Relaxed structures from a DFT study of an ordered monolayer of the phosphonic acid C12H24F3O3P (R-PO(OH)2 → RPO3H* + H*, R = 12,12,12-trifluorododecyl, H* on a surface anion) on bare rutile TiO2(110)

They can include metastable forms, forms that only their symmetry keeps from distorting, and reference structures, such as a clean host or a free molecule. Many lattices were held, and may come from another functional. Learned potentials proposed many of the starting structures, and made any amorphous part.

A slab (24 C, 6 F, 54 H, 45 O, 2 P and 18 Ti atoms), relaxed in rev-vdW-DF2 with the first 27 atoms held:
149
Lattice="-8.5913 1.7433 0 1.4492 -6.9734 0 0 0 48" pbc="T T F"
H -6.449 -4.726 1
H -4.068 -2.983 1
H -1.687 -1.239 1
H -3.322 -5.462 1.433
H -0.941 -3.719 1.433
O -4.658 -3.648 1.391
O -2.277 -1.905 1.391
H -7.152 -0.232 1.433
O -8.488 1.582 1.391
O -0.466 -4.358 2.001
O -6.676 -0.872 2.001
O -4.296 0.872 2.001
O -5.202 -5.382 3.27
Ti -1.656 -5.23 3.27
O -2.821 -3.639 3.27
Ti -4.761 -3.487 3.27
Ti 0.725 -3.487 3.27
O -6.701 -3.335 3.27
O -0.441 -1.895 3.27
Ti -2.381 -1.743 3.27
O -4.321 -1.591 3.27
Ti -5.486 0 3.27
Ti 0 0 3.27
O -1.94 0.152 3.27
O -0.466 -4.358 4.538
O -6.676 -0.872 4.538
O -4.296 0.872 4.538
O -4.731 -3.504 5.312
O -2.358 -1.763 5.307
O -8.565 1.725 5.304
O -0.892 -6.266 6.534
Ti -5.916 -4.37 6.541
O -7.102 -2.783 6.525
O -4.716 -1.034 6.537
Ti -1.187 -0.895 6.516
Ti -0.447 -4.375 6.601
O -2.383 -4.22 6.567
Ti -3.563 -2.635 6.603
O -0.003 -2.478 6.567
Ti -6.666 -0.9 6.59
Ti -4.28 0.857 6.556
O -6.222 1.003 6.564
O -7.131 -5.228 7.86
O -4.752 -3.491 7.87
O -2.359 -1.744 7.865
O -0.411 -4.397 8.549
O -6.648 -0.94 8.544
O -4.274 0.853 8.526
Ti -5.483 -0.039 9.72
O -5.18 -5.423 9.81
Ti -1.596 -5.216 9.817
O -2.772 -3.662 9.813
O -0.399 -1.939 9.808
Ti -2.362 -1.772 9.827
O -1.918 0.125 9.828
Ti -8.559 1.696 9.751
Ti -4.734 -3.529 9.888
O -6.665 -3.377 9.927
O -4.283 -1.617 9.864
Ti 0.721 -3.538 10.012
O -0.455 -4.426 11.115
O -6.624 -0.869 11.126
O -4.303 0.835 11.092
O -4.602 -3.557 11.8
O -2.189 -1.664 11.872
O -0.101 -0.171 11.876
H -4.023 0.391 11.924
H -6.061 -1.082 12.043
H -0.602 -5.512 12.359
P -1.369 -0.622 12.645
H -6.656 -4.289 12.828
O -0.798 -6.299 12.967
P -5.031 -2.895 13.13
O -5.199 -1.383 13.072
O -6.411 -3.575 13.51
H -3.754 -5.492 13.86
H -0.461 -3.263 13.939
H -7.648 -0.445 13.919
H -2.849 -3.115 13.957
C -0.933 -1.164 14.302
C -3.835 -3.377 14.377
C -0.014 -2.381 14.436
C -3.873 -4.862 14.76
H -1.887 -1.315 14.839
H -0.46 -0.275 14.76
H -4.86 -5.108 15.193
H -1.785 -4.968 15.303
H -4.005 -2.741 15.264
H -4.121 -0.334 15.435
H 0.765 -4.76 15.585
H -6.446 -1.927 15.64
C -2.768 -5.176 15.768
C 0.249 -2.691 15.916
C -7.416 -2.143 16.124
C -4.225 0.362 16.289
H -0.717 -2.876 16.427
H -7.907 -0.05 16.401
H -2.858 -4.482 16.629
H -5.207 0.139 16.753
H -2.133 0.355 16.841
H -2.959 -2.02 17.094
H -6.706 -4.593 17.205
H -5.296 -3.524 17.231
C -3.112 0.13 17.311
C -7.178 -2.516 17.586
C -6.258 -3.73 17.74
C -3.075 -1.276 17.906
H -1.772 -6.109 18.136
H 0.445 -4.469 18.081
H -6.736 -1.652 18.125
H -4.047 -1.501 18.389
H -0.977 -1.241 18.426
H -4.108 -5.135 18.823
H -1.781 -3.613 18.755
H -6.97 0.771 18.829
C -1.946 -1.457 18.919
C -5.986 -4.118 19.193
C -5.066 -5.332 19.343
C -1.896 -2.848 19.548
H -6.945 -4.325 19.706
H -5.534 -3.256 19.722
H -2.053 -0.704 19.724
H -2.863 -3.057 20.045
H 0.208 -2.859 20.05
H -5.804 -0.815 20.509
H -4.37 0.227 20.503
H -0.639 -5.153 20.615
C -0.765 -2.983 20.565
C -4.793 -5.684 20.806
C -5.346 0.065 20.997
H -4.331 -4.815 21.309
C -0.773 -4.312 21.32
H -0.838 -2.156 21.294
H -7.204 1.118 21.323
H -1.754 -4.45 21.808
H -7.271 -2.448 21.904
F -4.898 -2.593 22.24
F -3.063 -1.395 22.198
F 0.697 -6.699 22.341
C 0.335 -4.338 22.374
C -5.128 -0.221 22.486
C -4.312 -1.455 22.759
H -6.092 -0.352 23.005
H -4.608 0.618 22.975
H 0.187 -3.528 23.109
C 0.421 -5.623 23.152
F -0.746 -5.919 23.808
F -7.185 -3.844 24.097
F -4.14 -1.682 24.09

A slab (24 C, 6 F, 54 H, 45 O, 2 P and 18 Ti atoms), relaxed in rev-vdW-DF2 with the first 27 atoms held:
149
Lattice="7.142 5.2301 0 -3.8299 5.23 0 0 0 48" pbc="T T F"
H -3.136 5.734 1
H -0.756 7.477 1
H 1.625 9.221 1
H -0.01 4.998 1.433
H 2.371 6.741 1.433
O -1.346 6.812 1.391
H 4.751 8.485 1.433
O 1.035 8.555 1.391
O 3.415 10.299 1.391
O -1.915 2.615 2.001
O 0.466 4.358 2.001
O 2.846 6.102 2.001
Ti 0 0 3.27
Ti 2.381 1.743 3.27
O 0.441 1.895 3.27
Ti -0.725 3.487 3.27
Ti 4.761 3.487 3.27
O 2.821 3.639 3.27
O -1.89 5.078 3.27
Ti 1.656 5.23 3.27
O 5.202 5.382 3.27
O 0.491 6.821 3.27
Ti 4.037 6.973 3.27
O 2.871 8.565 3.27
O -1.915 2.615 4.538
O 0.466 4.358 4.538
O 2.846 6.102 4.538
O -3.811 5.232 5.313
O -1.438 6.97 5.306
O 0.95 8.716 5.304
Ti 0.478 4.354 6.548
O -1.461 4.504 6.549
O 0.923 6.25 6.546
Ti -0.256 7.833 6.515
O 3.3 7.993 6.54
Ti 2.15 9.597 6.547
O 0.034 2.461 6.559
O 2.42 4.209 6.555
O 4.795 5.95 6.552
Ti -2.634 6.089 6.602
Ti 2.856 6.104 6.608
Ti 5.228 7.838 6.588
O -3.818 5.216 7.875
O -1.418 6.967 7.855
O 0.956 8.715 7.864
O 0.468 4.374 8.52
O 5.193 7.843 8.549
O 2.859 6.14 8.557
Ti -0.727 3.462 9.699
O 0.458 1.919 9.793
Ti 4.751 3.509 9.758
O 2.811 3.658 9.768
Ti 1.711 5.237 9.82
O 0.5 6.832 9.834
Ti -1.438 6.951 9.819
Ti -0.014 0.027 9.899
O -1.881 5.088 9.853
O 5.19 5.397 9.871
O 2.86 8.583 9.926
Ti 3.987 6.965 10.02
O -1.86 2.631 11.126
O 0.444 4.335 11.093
O 2.795 6.103 11.118
O 0.043 0.108 11.813
O 2.505 1.901 11.83
O 4.557 3.461 11.884
H 0.054 4.738 11.903
H -1.85 3.182 12.024
H 1.686 6.336 12.338
P -0.1 7.609 12.624
H 2.083 8.754 12.814
O 0.877 6.395 12.943
O -1.844 4.195 13.109
P -3.273 4.705 13.13
O 2.897 8.704 13.414
H 1.363 3.821 13.717
H 5.31 6.224 13.884
H 0.63 1.661 14.015
H 2.665 4.967 14.064
C 3.246 2.891 14.273
C 0.259 0.701 14.413
C 2.216 4.013 14.392
H -0.954 7.195 14.749
H 4.185 3.15 14.797
C 5.917 6.039 14.791
H 5.582 5.071 15.208
H -1.242 2.894 15.348
H -0.162 5.071 15.325
H -2.96 5.666 15.293
H 3.533 7.262 15.443
C 1.711 4.132 15.834
H 1.112 6.207 15.795
C 5.659 7.148 15.809
C 0.667 5.226 16.044
H 1.282 3.16 16.143
C 4.216 7.162 16.308
H 2.572 4.309 16.509
H -0.797 1.793 16.672
H -2.94 4.028 16.836
H 3.982 6.188 16.785
H 1.817 8.436 16.936
H -1.754 6.229 16.981
C 3.945 8.287 17.304
C 0.113 5.254 17.47
H -0.475 7.337 17.485
H -0.334 4.271 17.708
C -0.925 6.351 17.706
C 2.503 8.335 17.802
H 0.948 5.386 18.187
H 4.626 8.184 18.173
H 6.31 5.211 18.302
H 2.247 7.369 18.282
H 3.94 4.426 18.54
H 0.464 2.122 18.65
C 2.257 9.471 18.791
H 1.76 3.219 19.138
C -1.5 6.358 19.122
H -1.968 5.378 19.332
C 1.304 2.237 19.364
C 4.669 4.271 19.36
H 2.977 9.382 19.627
H 4.432 3.285 19.804
H -0.675 6.461 19.851
H 4.698 6.347 19.971
H -1.118 3.214 20.323
H 2.333 5.54 20.275
C 4.488 5.354 20.42
C 0.756 2.233 20.792
H 0.127 4.315 20.93
H 0.321 1.24 21.004
C -0.301 3.306 21.061
C 3.098 5.367 21.055
H 5.247 5.207 21.213
H 1.592 2.349 21.507
H 2.886 4.38 21.503
H 3.215 7.443 21.682
F -2.951 4.194 21.861
F 0.663 6.847 21.87
C 3.003 6.458 22.12
C -0.872 3.158 22.474
H -1.303 2.152 22.603
C -1.957 4.144 22.826
C 1.659 6.564 22.78
H 3.736 6.283 22.926
F -1.512 5.424 22.96
H -0.082 3.272 23.233
F 1.299 5.404 23.414
F 1.615 7.557 23.716
F -2.582 3.815 23.997

A slab (12 C, 3 F, 28 H, 29 O, 1 P and 12 Ti atoms), relaxed in rev-vdW-DF2 with the first 18 atoms held:
85
Lattice="4.7614 3.4867 0 -3.8299 5.23 0 0 0 48" pbc="T T F"
H -3.136 5.734 1
H -0.756 7.477 1
H -0.01 4.998 1.433
H 2.371 6.741 1.433
O -1.346 6.812 1.391
O 1.035 8.555 1.391
O -1.915 2.615 2.001
O 0.466 4.358 2.001
Ti 0 0 3.27
Ti 2.381 1.743 3.27
O 0.441 1.895 3.27
Ti -0.725 3.487 3.27
O 2.821 3.639 3.27
O -1.89 5.078 3.27
Ti 1.656 5.23 3.27
O 0.491 6.821 3.27
O -1.915 2.615 4.538
O 0.466 4.358 4.538
O -3.798 5.216 5.316
O -1.425 6.946 5.314
O 0.043 2.447 6.547
O 2.43 4.195 6.519
Ti 0.491 4.342 6.525
O -1.441 4.504 6.588
Ti -2.618 6.088 6.553
O 0.917 6.231 6.565
Ti -0.25 7.824 6.557
Ti -1.9 2.599 6.667
O 2.382 1.781 7.887
O 0.953 8.677 7.87
O 0.564 4.314 8.53
O 2.861 6.05 8.55
O -1.809 5.059 9.738
Ti -0.615 3.481 9.767
Ti -3.754 5.163 9.78
O 0.406 1.825 9.859
O 0.509 6.768 9.894
Ti -1.395 6.947 9.859
O 2.909 3.63 9.962
Ti 1.661 5.118 9.953
O 0.479 4.293 11.042
O -1.909 2.686 11.235
H -2.427 3.428 11.655
O 2.165 1.662 11.823
O -3.394 5.004 11.846
H -0.78 2.155 12.403
P 1.065 0.947 12.64
O -0.086 1.927 13.102
H -0.34 4.633 13.151
H 0.023 6.237 13.768
C -0.511 5.3 14.011
C -2.007 5.608 14.168
H 1.77 3.76 14.261
H -2.57 4.716 14.496
H -2.175 6.389 14.93
H 2.119 5.338 14.97
C 1.576 4.388 15.151
C 0.077 4.66 15.265
H -0.448 3.705 15.463
H -0.007 7.985 15.459
H -0.116 5.307 16.144
H -0.574 0.848 16.162
C 3.622 3.398 16.339
C 2.13 3.713 16.404
H 1.567 2.776 16.593
H 2.015 6.937 16.746
H 1.932 4.354 17.286
H -2.39 5.056 17.399
C -2.968 4.132 17.589
C 0.303 7.948 17.609
H -0.276 7.02 17.785
H -0.71 2.554 18.091
H 3.917 3.368 18.479
H -0.445 4.183 18.737
C -0.985 3.236 18.916
C -2.491 3.499 18.896
H 1.726 6.038 19.069
F 1.415 1.584 19.344
H -2.754 4.165 19.738
F 1.663 3.585 20.221
C 0.95 2.414 20.335
C -0.535 2.635 20.25
H -1.019 1.661 20.428
H -0.808 3.298 21.089
F 1.325 1.846 21.522

A slab (12 C, 3 F, 28 H, 29 O, 1 P and 12 Ti atoms), relaxed in rev-vdW-DF2 with the first 18 atoms held:
85
Lattice="-6.2106 3.4867 0 -4.7614 -3.4867 0 0 0 48" pbc="T T F"
H -10.278 0.504 1
H -7.898 2.247 1
H -7.152 -0.232 1.433
H -4.771 1.511 1.433
O -8.488 1.582 1.391
O -6.107 3.325 1.391
O -6.676 -0.872 2.001
O -4.296 0.872 2.001
Ti -2.381 -1.743 3.27
O -4.321 -1.591 3.27
O -9.032 -0.152 3.27
Ti -5.486 0 3.27
Ti 0 0 3.27
O -1.94 0.152 3.27
O -6.651 1.591 3.27
Ti -3.105 1.743 3.27
O -6.676 -0.872 4.538
O -4.296 0.872 4.538
O -10.957 0 5.315
O -8.574 1.746 5.312
O -8.614 -0.731 6.542
Ti -4.286 0.873 6.539
O -6.218 1.026 6.545
O -4.728 -1.026 6.563
Ti -6.675 -0.878 6.638
O -2.347 0.717 6.563
Ti -9.751 0.89 6.558
Ti -7.375 2.613 6.556
O -10.953 0.002 7.876
O -8.567 1.72 7.878
O -6.707 -0.826 8.543
O -4.299 0.883 8.536
Ti -4.801 -3.417 9.788
Ti -5.501 0.061 9.78
O -1.967 0.172 9.769
Ti -2.391 -1.74 9.868
O -4.312 -1.571 9.86
O -9.04 -0.134 9.937
O -6.633 1.612 9.867
Ti -3.202 1.711 9.937
O -4.34 0.875 11.088
O -6.612 -0.945 11.158
H -6.082 -1.595 11.682
O -0.301 0.143 11.843
O -8.388 1.883 11.847
H -5.451 1.2 12.366
P -7.213 2.502 12.637
O -6.135 1.424 13.073
H -2.932 1.073 13.158
H -6.29 -1.704 13.982
C -2.319 1.013 14.074
C -1.67 -0.375 14.189
H -8.97 -0.48 14.337
H -2.416 -1.127 14.498
H -0.867 -0.379 14.943
C -8.473 -0.713 15.299
H -4.08 0.644 15.263
C -3.211 1.329 15.276
H -7.608 -0.024 15.371
H -4.195 -2.214 15.582
H -2.664 1.116 16.216
H -5.538 2.332 16.36
C -3.742 -2.512 16.55
C -9.44 -0.462 16.456
H -2.889 -1.823 16.708
H -5.81 -0.612 16.83
H -8.949 -0.734 17.411
H -5.607 -3.011 17.53
C -4.76 -2.312 17.671
C -5.29 -0.881 17.77
H -4.437 -0.183 17.858
H -7.215 1.09 18.163
H -4.3 -2.594 18.636
H -7.105 -1.35 18.858
C -6.232 -0.675 18.956
C -6.71 0.77 19.092
H -5.837 1.435 19.221
F -2.478 -0.563 19.41
H -5.716 -0.979 19.886
H -8.588 0.356 20.131
C -7.664 0.942 20.278
C -1.868 -1.117 20.511
F -0.802 -0.306 20.81
H -7.196 0.589 21.212
F -2.755 -0.995 21.544

A slab (12 C, 3 F, 28 H, 29 O, 1 P and 12 Ti atoms), relaxed in rev-vdW-DF2 with the first 18 atoms held:
85
Lattice="4.7614 3.4867 0 -3.8299 5.23 0 0 0 48" pbc="T T F"
H -3.136 5.734 1
H -0.756 7.477 1
H -0.01 4.998 1.433
H 2.371 6.741 1.433
O -1.346 6.812 1.391
O 1.035 8.555 1.391
O -1.915 2.615 2.001
O 0.466 4.358 2.001
Ti 0 0 3.27
Ti 2.381 1.743 3.27
O 0.441 1.895 3.27
Ti -0.725 3.487 3.27
O 2.821 3.639 3.27
O -1.89 5.078 3.27
Ti 1.656 5.23 3.27
O 0.491 6.821 3.27
O -1.915 2.615 4.538
O 0.466 4.358 4.538
O -3.816 5.239 5.313
O -1.441 6.971 5.317
Ti -1.911 2.624 6.543
O -1.461 4.514 6.547
O 0.915 6.252 6.525
O 0.024 2.456 6.574
O 2.428 4.216 6.558
Ti 0.482 4.363 6.641
Ti -2.628 6.103 6.558
Ti -0.243 7.85 6.552
O 2.39 1.766 7.879
O 0.963 8.664 7.878
O 0.479 4.404 8.536
O 2.797 6.148 8.537
O 0.384 1.892 9.728
Ti 2.329 1.796 9.81
Ti -0.761 3.528 9.764
Ti 4.744 3.486 9.83
O 2.839 3.671 9.865
O -1.838 5.128 9.859
Ti 1.708 5.338 9.952
O 0.438 6.813 9.967
O -1.861 2.644 11.079
O 0.535 4.274 11.148
H 1.048 3.58 11.644
O -3.64 5.286 11.824
O 1.91 1.964 11.853
H -0.996 2.334 12.458
P 0.845 1.17 12.659
H -0.554 4.832 13.119
O -0.302 2.143 13.175
H -0.187 6.432 13.748
C -0.715 5.491 13.986
H 1.583 3.945 14.245
C -2.212 5.779 14.156
H -2.766 4.87 14.45
H 1.445 1.301 14.946
H 1.923 5.527 14.947
C 1.38 4.578 15.129
C -0.121 4.845 15.236
H 3.622 2.944 15.436
H -0.642 3.887 15.429
H 3.989 4.52 16.145
H -0.317 5.488 16.117
C 3.423 3.583 16.319
C 1.931 3.902 16.384
H 1.366 2.966 16.572
H 1.817 7.12 16.716
H 1.733 4.544 17.265
H -2.587 5.236 17.376
C 3.935 2.897 17.585
C 1.596 7.799 17.563
H -0.473 7.199 17.756
H -0.906 2.735 18.053
H 3.72 3.543 18.458
H -0.64 4.359 18.713
C -1.18 3.41 18.884
C -2.686 3.673 18.866
H 1.531 6.211 19.035
F 1.226 1.765 19.298
H -2.949 4.335 19.712
C -0.73 2.797 20.213
F 1.464 3.755 20.201
C 0.755 2.579 20.298
H -1.211 1.819 20.38
H -1.006 3.45 21.058
F 1.131 1.998 21.478
